Computed values

* surface reaction BH2OC(CH3)(CHC(CH3)(O))_ads → acac_ads + BH2_ads on Mo(110), acac: acetylacetonate: rev-vdW-DF2 (remark: this method missed its lab check; a lower, chelated state may have been missed) forward activation barrier from the adsorbed reactant 0.53 eV
* SiIOC(CH3)(CHC(CH3)(O))* → acac* + SiI* on Co/Si-terminated CoSi2(110), acac: acetylacetonate: optB88-vdW//rev-vdW-DF2 (remark: the same calculation in rev-vdW-DF2 missed its lab check; the saddle has no imaginary mode on a rigid slab; the surface itself rearranges; the barrier may be too low, as DFT didn't follow the whole path) forward activation barrier from the adsorbed reactant 0.31 eV